Simulation summary

SrMgAl4 (P6/mmm) by r2SCAN meta-GGA -> Al 3p electron count per atom (filled states) 2.5, occupied Al 3p band center relative to the Fermi level -2.81 eV
HfCuGa (P63/mmc) by r2SCAN meta-GGA -> imaginary dielectric function ε2 (interband only) at 0.5 eV 20, imaginary dielectric function ε2 (interband only) at 0.75 eV 11, imaginary dielectric function ε2 (interband only) at 1 eV 15, imaginary dielectric function ε2 (interband only) at 1.25 eV 17, imaginary dielectric function ε2 (interband only) at 1.5 eV 16, imaginary dielectric function ε2 (interband only) at 2 eV 14
hexagonal LaNiZn4 (P-6m2) by r2SCAN meta-GGA -> elastic constant C11 135 GPa, elastic constant C12 67.1 GPa, elastic constant C13 67.0 GPa, elastic constant C33 162 GPa, elastic constant C44 50.6 GPa
monoclinic TaNb2W2Mo4 (C2/m) by r2SCAN meta-GGA -> NN Mo–Mo separation 2.69 Å, shortest W–Mo bond length 2.70 Å, NN Nb–Nb separation 2.76 Å, shortest Ta–Nb bond length 2.79 Å
monoclinic K2CaPaSe4 (P2/m) by r²SCAN+rVV10 -> electron effective mass mn* (density of states) 5.8 m_e, effective density of states for electrons at T = 300 K 3.5e+20 cm⁻³, gap to the next-higher conduction band in the same spin channel 0.12 eV, m*_DOS,h 24 m_e, effective density of states in the valence band at 300 K 3e+21 cm⁻³, energy separation to the next valence band of the same spin 1.56 eV
CaAg2Au4Ga (R-3m) by r2SCAN meta-GGA -> imaginary dielectric function ε2 (interband only) at 3 eV 5.5, imaginary dielectric function ε2 (interband only) at 5 eV 4.5
monoclinic MgCoGa2 (P21/c) by r2SCAN meta-GGA -> elastic constant C11 159 GPa, elastic constant C12 68.1 GPa, elastic constant C13 51.2 GPa, elastic constant C22 163 GPa, elastic constant C23 68.9 GPa, elastic constant C33 191 GPa
triclinic Ba8Al10O5(BO3)12 (P-1) by r2SCAN meta-GGA -> mh* (3° from c) 11 m_e, effective mass of holes at 2° to the bc-plane normal 26 m_e
tetragonal Nb6FeRh (I4/mmm) by r2SCAN meta-GGA -> E_f -0.09 eV atom⁻¹
monoclinic Tl2PbZrTe4 (C2/c) by r²SCAN+rVV10 -> mean Tl Bader volume 31.5 Å3, mean Pb Bader volume 27.0 Å3, mean Zr Bader volume 15.7 Å3, mean Te Bader volume 40.2 Å3
triclinic C14H12CuN2O8S2 (P-1) by r²SCAN+rVV10 -> average N Bader charge -1.44 e, average H Bader charge 0.28 e, average Cu Bader charge 1.26 e, average C Bader charge 0.17 e, average O Bader charge -1.30 e, average S Bader charge 3.10 e
orthorhombic ScPt2Al (Pmmm) by r2SCAN meta-GGA -> real part of the relative permittivity at 633 nm -4.8, ε2 at 633 nm 16